amorphous SiO$_{2}$ with 4.1 OH/nm², band of the O-H stretch of OH bonded to Si (one mode per cell) at the reacting site after the step O-H* + O-MoCl4* → (O)2MoCl3* + HCl (earlier: MoCl5 binds at O-H and loses Cl as HCl), cell area 1.5 nm²; r2SCAN+rVV10 (remark: one small patch, and a learned potential made the glass; the product may have lower forms); mean bond distance of the stretching bonds: 0.961 Å; longitudinal interatomic force constant (Cartesian IFC) of the bond: 50.0 eV/Å²
β-Si$_{3}$N$_{4}$(0001) surface terminated with 6.0 NH$_{2}$ and 6.0 NH per nm², band of the N-H stretch of hydrogen-bonded NH2 bonded to two Si (the lower in wavenumber of 2 such; one mode per cell) at the reacting site after the step N-H* + MoF6 → N-MoF5* + HF, cell area 1.5 nm²; r2SCAN+rVV10 (remark: the product may have lower forms); mean bond distance of the stretching bonds: 1.049 Å; longitudinal interatomic force constant (Cartesian IFC) of the bond: 28.6 eV/Å²; H···N H-bond distance: 1.95 Å
otherwise pristine 2×1-reconstructed silicon (001) surface, band of the Ge-H stretch of GeH bonded to three Si (one mode per cell) at the reacting site before the step H* + H* → H2(g) (at neighbouring atoms of two dimers in one row (Si-H and Ge-H)), cell area 2.4 nm²; DFT (PBEsol); mean bond distance of the stretching bonds: 1.544 Å